Simulation summary

Hf10Rh4Zn (space group I4/mmm)
functional: r²SCAN
formation energy: -0.56 eV/atom

Sm2SiO5 (space group P21/c)
functional: r2SCANh
remark: 4f moments left out
magnetic moment: 0.00 μB/atom

LiFe₃PdGa₃Al₂ (space group P4/nmm, #129)
functional: GGA-PBEsol
volume: 12.5 Å³/atom

BaMgTiTe4 (space group I-4)
functional: DD-r2SCANH with spin-orbit coupling
excess of the least direct gap over the band gap by DD-r2SCANH: 0.00 eV

VPd2Ge3 (space group Pnma), no spin
functional: r²SCAN
volume: 15.6 Å³/atom

La₂Sn₂Te (space group I4/mmm, #139)
functional: BEEF-vdW
magnetic moment: 0.00 μB/atom

CsFeSe₂ (space group C2/c, #15), transition: Néel
functional: r2SCAN+rVV10 fit to orders
Curie-Weiss temperature by the fit to orders: -2115 K

Ni₃InP₅ (space group Pmn2₁, #31)
functional: r2SCAN+rVV10
density: 5.57 g/cm³
energy above competing phases: 78 meV/atom
cohesive energy: 4.27 eV/atom
states at Fermi level: 0.24 per eV per atom

β-brass (CuZn) (space group Pm3̄m, #221)
functional: r²SCAN
formation energy: -0.11 eV/atom
measured: formation enthalpy = -23 kJ/mol

RuNb₂O₇ (space group C2/m, #12)
functional: r2SCAN+rVV10
magnetic moment: 0.00 μB/atom

Ti₂Ru₂Si (space group P3m1, #156)
functional: r²SCAN
volume: 13.9 Å³/atom

GeIr₂O₅ (space group Cc, #9)
functional: r²SCAN
largest atomic moment: 0.05 μB
magnetisation: 0.01 T
size of the spin polarisation at Fermi level: 1 %